Calculated properties

| compound | space group | case | theory | remark | result |
|---|---|---|---|---|---|
| Na₂NiO₂ | No. 36 | n-type conduction | r2SCAN+U+SOC | - | Seebeck coefficient (1e+18 cm⁻³ doping, 900 K) -865 μV/K; Seebeck coefficient (1e+19 cm⁻³ doping, 900 K) -666 μV/K; Seebeck coefficient (1e+20 cm⁻³ doping, 900 K) -468 μV/K; Seebeck coefficient (1e+21 cm⁻³ doping, 900 K) -269 μV/K |
| WMo2Se4S2 | P3m1 | holes | HSE06+SOC | - | Seebeck coefficient (1e+18 cm⁻³ doping, 900 K) 648 μV/K; Seebeck coefficient (1e+19 cm⁻³ doping, 900 K) 479 μV/K; Seebeck coefficient (1e+20 cm⁻³ doping, 900 K) 286 μV/K; Seebeck coefficient (1e+21 cm⁻³ doping, 900 K) 119 μV/K |
| SrGaF₅ | No. 15 | n-type conduction | r2SCAN+SOC | - | Seebeck coefficient (1e+18 cm⁻³ doping, 900 K) -566 μV/K; Seebeck coefficient (1e+19 cm⁻³ doping, 900 K) -369 μV/K; Seebeck coefficient (1e+20 cm⁻³ doping, 900 K) -182 μV/K |
| Ba3SnO5 | I4/mcm | electrons | r2SCAN+SOC | - | Seebeck coefficient (1e+18 cm⁻³ doping, 900 K) -544 μV/K; Seebeck coefficient (1e+19 cm⁻³ doping, 900 K) -347 μV/K; Seebeck coefficient (1e+20 cm⁻³ doping, 900 K) -165 μV/K |
| Cu2CdSnTe2S2 | Fmm2 | holes | r2SCAN+SOC | The undoped crystal's own electrons and holes change the coefficient by 10 μV/K or more up to 10¹⁹ per cm³ at 300 K, up to 10²⁰ at 600 K and up to 10²⁰ at 900 K, and the second set's often at heavier doping and lower temperature too. Those values, of which some even have their sign reversed, hang on the gap, and on giving electrons and holes the same relaxation time. r2SCAN usually makes a gap too narrow. HSE06 gives these bands a gap of 0.53 eV | Seebeck coefficient (1e+18 cm⁻³ doping, 900 K) -45 μV/K; Seebeck coefficient (1e+19 cm⁻³ doping, 900 K) -21 μV/K; Seebeck coefficient (1e+20 cm⁻³ doping, 900 K) 163 μV/K; Seebeck coefficient (1e+21 cm⁻³ doping, 900 K) 138 μV/K |
| AgMgF₃ | No. 167 | n-type conduction | HSE06+SOC | - | Seebeck coefficient (1e+18 cm⁻³ doping, 900 K) -545 μV/K; Seebeck coefficient (1e+19 cm⁻³ doping, 900 K) -348 μV/K; Seebeck coefficient (1e+20 cm⁻³ doping, 900 K) -165 μV/K |
| Y₃TaO₇ | No. 63 | n-type conduction | r2SCAN+SOC | - | Seebeck coefficient (1e+18 cm⁻³ doping, 900 K) -760 μV/K; Seebeck coefficient (1e+19 cm⁻³ doping, 900 K) -561 μV/K; Seebeck coefficient (1e+20 cm⁻³ doping, 900 K) -363 μV/K; Seebeck coefficient (1e+21 cm⁻³ doping, 900 K) -168 μV/K |
| Ba₄Nb₂O₉ | No. 164 | hole carriers | r2SCAN+SOC | - | Seebeck coefficient (1e+18 cm⁻³ doping, 900 K) 847 μV/K; Seebeck coefficient (1e+19 cm⁻³ doping, 900 K) 649 μV/K; Seebeck coefficient (1e+20 cm⁻³ doping, 900 K) 451 μV/K; Seebeck coefficient (1e+21 cm⁻³ doping, 900 K) 255 μV/K |
| Hf₂TiPd₄As₄ | No. 6 | n-type conduction | r2SCAN+SOC | The undoped crystal's own electrons and holes change the coefficient by 10 μV/K or more up to 10²⁰ per cm³ at 300 K, up to 10²¹ at 600 K and up to 10²¹ at 900 K, and the second set's often at heavier doping and lower temperature too. Those values, of which some even have their sign reversed, hang on the overlap, and on giving electrons and holes the same relaxation time. r2SCAN can close a real gap. HSE06 gives these bands no gap | Seebeck coefficient (1e+18 cm⁻³ doping, 900 K) 29 μV/K; Seebeck coefficient (1e+19 cm⁻³ doping, 900 K) 29 μV/K; Seebeck coefficient (1e+20 cm⁻³ doping, 900 K) 21 μV/K; Seebeck coefficient (1e+21 cm⁻³ doping, 900 K) -34 μV/K |
| PbZr3O8 | I-42m | electrons | HSE06+SOC | - | Seebeck coefficient (1e+18 cm⁻³ doping, 900 K) -638 μV/K; Seebeck coefficient (1e+19 cm⁻³ doping, 900 K) -440 μV/K; Seebeck coefficient (1e+20 cm⁻³ doping, 900 K) -250 μV/K; Seebeck coefficient (1e+21 cm⁻³ doping, 900 K) -109 μV/K |
| LiBr·H₂O | No. 63 | n-type conduction | r2SCAN+SOC | - | Seebeck coefficient (1e+18 cm⁻³ doping, 900 K) -519 μV/K; Seebeck coefficient (1e+19 cm⁻³ doping, 900 K) -323 μV/K; Seebeck coefficient (1e+20 cm⁻³ doping, 900 K) -144 μV/K |
| Bi₂Te₃ (bismuth telluride) | No. 12 | n-type conduction | r2SCAN+SOC | The undoped crystal's own electrons and holes change the coefficient by 10 μV/K or more up to 10¹⁹ per cm³ at 300 K, up to 10¹⁹ at 600 K and up to 10²⁰ at 900 K, and the second set's often at heavier doping and lower temperature too. Those values hang on the gap, and on giving electrons and holes the same relaxation time. r2SCAN usually makes a gap too narrow. HSE06 gives these bands a gap of 0.13 eV | Seebeck coefficient (1e+18 cm⁻³ doping, 900 K) -23 μV/K; Seebeck coefficient (1e+19 cm⁻³ doping, 900 K) -33 μV/K; Seebeck coefficient (1e+20 cm⁻³ doping, 900 K) -92 μV/K; Seebeck coefficient (1e+21 cm⁻³ doping, 900 K) -53 μV/K |
| L-antimony(III) oxyfluoride | No. 62 | hole carriers | r2SCAN+SOC | - | Seebeck coefficient (1e+18 cm⁻³ doping, 900 K) 676 μV/K; Seebeck coefficient (1e+19 cm⁻³ doping, 900 K) 478 μV/K; Seebeck coefficient (1e+20 cm⁻³ doping, 900 K) 282 μV/K; Seebeck coefficient (1e+21 cm⁻³ doping, 900 K) 110 μV/K |
| Mg₂V₂O₇ (magnesium pyrovanadate) | No. 15 | n-type conduction | HSE06+SOC | - | Seebeck coefficient (1e+18 cm⁻³ doping, 900 K) -810 μV/K; Seebeck coefficient (1e+19 cm⁻³ doping, 900 K) -611 μV/K; Seebeck coefficient (1e+20 cm⁻³ doping, 900 K) -413 μV/K; Seebeck coefficient (1e+21 cm⁻³ doping, 900 K) -213 μV/K |
| LaLuO₃ (lanthanum lutetium oxide) | No. 167 | hole carriers | r2SCAN+SOC | - | Seebeck coefficient (1e+18 cm⁻³ doping, 900 K) 805 μV/K; Seebeck coefficient (1e+19 cm⁻³ doping, 900 K) 606 μV/K; Seebeck coefficient (1e+20 cm⁻³ doping, 900 K) 410 μV/K; Seebeck coefficient (1e+21 cm⁻³ doping, 900 K) 221 μV/K |
| W₇MoSe₁₆ | No. 187 | n-type conduction | r2SCAN+SOC | The undoped crystal's own electrons and holes change the coefficient by 10 μV/K or more up to 10¹⁸ per cm³ at 900 K, and the second set's often at heavier doping and lower temperature too. Those values hang on the gap, and on giving electrons and holes the same relaxation time. r2SCAN usually makes a gap too narrow. HSE06 gives these bands a gap of 1.40 eV | Seebeck coefficient (1e+18 cm⁻³ doping, 900 K) -635 μV/K; Seebeck coefficient (1e+19 cm⁻³ doping, 900 K) -527 μV/K; Seebeck coefficient (1e+20 cm⁻³ doping, 900 K) -332 μV/K; Seebeck coefficient (1e+21 cm⁻³ doping, 900 K) -153 μV/K |